DFT results

1. AlB2-type TiB2 in P6/mmm: DFT-PBEsol resistivity at 300 K of a square wire 8 nm wide 31.1 μΩ cm